Q: What does PBEsol on r2SCAN geometries give for Ti on Si's site (2.5 Å into the amorphous SiO2 from the electrode's outer plane; nearest its centre are Ti at 0.0 Å, O at 1.9 Å and O at 1.9 Å) in a stack of Mo(110)/a-SiO2/Mo(110) (+1.8 O/nm²) (remark: atoms' shifts narrowly missed their lab check; one small model of the interface; the stack has a lower, rebuilt form; includes a wider rearrangement of the stack)?
A: The initial-state Mo 3d binding-energy shift caused by the defect (one atom 3.1 Å from the defect's centre) is 0.04 eV, the initial-state Mo 3d binding-energy shift caused by the defect (one atom 3.5 Å from the defect's centre) is 0.08 eV, the initial-state O 1s binding-energy shift caused by the defect (one atom 3.6 Å from the defect's centre) is -0.01 eV, the initial-state Mo 3d binding-energy shift caused by the defect (one atom 3.7 Å from the defect's centre) is -0.22 eV, the initial-state Mo 3d binding-energy shift caused by the defect (one atom 3.9 Å from the defect's centre) is 0.25 eV and the initial-state O 1s binding-energy shift caused by the defect (one atom 3.9 Å from the defect's centre) is 0.54 eV.

Task: estimate the DFT-r2SCAN result for an O atom (bonded to 2 In and 2 Ga; 3.75 Å from the defect) at interstitial H (charge +1; as a hydroxyl; nearest metals In at 2.5 Å, In at 2.7 Å, Ga at 2.7 Å, In at 2.7 Å and In at 2.9 Å) in amorphous In-Ga oxide (In:Ga = 2:1) (remark: not checked against measurements; a learned potential made the glass; without the cell's charged background, about 0.2 eV higher per unit of positive charge; with the core hole its sign may differ).
Answer: initial-state O 1s binding-energy shift (relative to its element's mean in the defect-free film) -0.01 eV and initial-state O 1s binding-energy shift (relative to the same atom without the defect) 0.15 eV

Task: estimate the r2SCAN+rVV10 result for a hydroxylated MgO (111) facet (initially 13.1 bridging OH/nm²) at a surface uptake of 6.6 HCl/nm² (0.92 nm² supercell) (remark: a rebuilt layer, which a real surface needn't reach; from a provisional projection).
Answer: mean H-O ICOHP (added H bonded to 1 O) -9.18 eV and mean H-O bond order ICOBI (added H bonded to 1 O) 0.73

Task: estimate the DFT-HSE06 result for vanadium on the tellurium site in α-TeO2 (remark: this method missed its lab check on levels).
Answer: zero phonon line (hole capture at charge -1) 2.31 eV, relaxation energy (hole capture at charge -1) 1.28 eV, mean phonon energy (hole capture at charge -1) 76 meV, lower bound on the Huang Rhys factor (hole capture at charge -1) 16.9, classical barrier to nonradiative capture (hole capture at charge -1) 0.20 eV and emission peak if radiative (hole capture at charge -1) 1.02 eV

Task: estimate the DD-PBE0 on HSE06 geometries result for the In_Ga–v_Ga center in wurtzite GaN (space group P6_3mc, #186) (-2 charge state, S = 1/2, symmetry close to Cs).
Answer: net spin on all the Ga atoms -0.01 electrons, net spin on all the In atoms 0.00 electrons and net spin on all the N atoms 1.01 electrons

Q: What does HSE06 on r2SCAN geometries give for an O atom (bonded to 2 Ga and 1 Zn; to 1 In and 2 Ga without the defect; 1.70 Å from the defect) at interstitial H (charge -1; as a hydroxyl; nearest metals Ga at 2.4 Å, In at 2.4 Å, Ga at 2.5 Å, Zn at 2.6 Å and Ga at 2.7 Å) in amorphous In-Ga-Zn-O (In:Ga:Zn = 1:4:1) (remark: such values missed their lab check; a learned potential made the glass; metals trap two of the electrons, and in HSE06 such forms are almost never as stable as charge +1)?
A: The quadrupole coupling C_Q of ¹⁷O is 3.52 MHz.

Q: What does r2SCAN with half a core hole give for an O atom (of a hydroxyl; neighbours Ga at 1.90 Å (which has 4 O), Ga at 1.90 Å (4 O); H at 0.969 Å; 0.97 Å from the defect) at interstitial H (charge +1; as a hydroxyl; nearest metals Ga at 2.5 Å, Ga at 2.5 Å, Ga at 2.8 Å, Zn at 3.1 Å and Zn at 3.3 Å) in amorphous ternary oxide containing gallium and zinc in a mole ratio of 5 to 1 (convolved with a 1 eV broadening function, energies calibrated on the observed peak of ZnO) (remark: not checked against measurements; a learned potential made the glass)?
A: The peak cross-section of the O K-edge absorption (1st of 2 peaks) is 1.27 Mb and the peak cross-section of the O K-edge absorption (2nd of 2 peaks) is 1.28 Mb.

Task: estimate the harmonic transition-state theory on rev-vdW-DF2 result for the decomposition of surface-bound SiH4 to surface-bound SiH3 and H on Si-terminated CoSi2(111) bearing an EtCp precoverage of 3.4 per nm² (supercell area of 1.49 nm²) (remark: this method missed its lab check on clean surfaces' barriers; the layer has a lower arrangement that the search missed; the barrier may be too high, as the path starts above the reactants' lowest state; DFT didn't follow the whole path).
Answer: log10 of the forward rate constant in s⁻¹ (200 °C) 0.8, log10 of the forward rate constant in s⁻¹ (300 °C) 2.6, log10 of the forward rate constant in s⁻¹ (400 °C) 3.8 and log10 of the reaction probability per collision from the gas (300 °C, if the layer doesn't block it) -9.5